compound, system, method, "ν_⊥(O) (lower of two modes perpendicular to the path, fixed host) [1/cm]", "O local vibrational mode (LVM) frequency, higher of two normal to the migration path, host frozen [1/cm]"
transition state for diffusion of O into the Ni-terminated δ-Ni2Si(100) surface, "axes b < a < c, 1.9 O atoms/nm², between its most stable site up to 2.15 Å deep and that 2.15 to 4.3 Å deep", rev-vdW-DF2, 480, 715